Calculated properties

## tetragonal VMn2Zn (P4/mmm, #123)
PBEsol+DMFT results
largest lasting magnetic moment of any d shell in the paramagnetic regime: 2.231 μ_B
maximum short-time (τ = 0) d-shell moment: 2.874 μ_B

## tetragonal NiRhCo8 (P4/m, #83)
PBEsol+DMFT results
largest lasting magnetic moment of any d shell in the paramagnetic regime: 0.918 μ_B
maximum short-time (τ = 0) d-shell moment: 1.666 μ_B
quasiparticle mass enhancement 1/Z: 2.431